Simulation summary

| crystal | space group | theory | result |
|---|---|---|---|
| Au$_{5}$GaP | P4/mmm | HSEsol | computed bandgap 0.00 eV |
| Zr$_{2}$FeIr$_{2}$CoAl$_{2}$ | P$\bar{4}$m2 | r²SCAN | magnetic moment per atom 0.12 μB per atom |